First-principles data

formula	symmetry	system	functional	result
wurtzite gallium nitride	No. 186	Li-Sn pair (Li_Ga–Sn_Ga), charge 0, spin 1/2, about C1 symmetry, nucleus: Ga with 4 N at 1.94 to 1.95 Å, 3.51 Å from the atom with the most spin	HSE06	e²qQ/h for ⁶⁹Ga 1.24 MHz; asymmetry of the EFG tensor 0.63; atomic spin population (Voronoi partitioning) -0.002 electrons; s-orbital spin population in the atom's PAW sphere -0.001 electrons; l = 1 component of the spin population in the atom's PAW sphere -0.001 electrons
monoclinic gallium(III) oxide	-	Mn substituting for Ga, charge -1, spin 5/2, on the Ga site with 6 O at a mean 2.00 Å, about Cs symmetry, nucleus: Ga with 4 O at 1.80 to 1.87 Å, 3.27 Å from the atom with the most spin, mean of 2 alike	DD-PBE0 on HSE06 geometries	e²qQ/h for ⁶⁹Ga -19.9 MHz; atomic spin population (Voronoi partitioning) 0.004 electrons